Simulation summary

formula & theory & shortest Sc–Al bond length between adsorbate and surface [angstrom] & shortest C–Al bond length between adsorbate and surface [angstrom] & shortest C–Sc bond length between adsorbate and surface [angstrom] & shortest Cl–Sc bond length between adsorbate and surface [angstrom] & d$_{max}$(Sc-C) within the adsorbate [angstrom] & maximum C-C bond length within the adsorbate [angstrom] \\
\hline
Sc(cyclo[CCHCHCHCH])CpCl adsorbed on Al/Sc-terminated Al3Sc(111) & rev-vdW-DF2 & 2.79 & 2.17 & 2.45 & 2.59 & 2.49 & 1.47 \\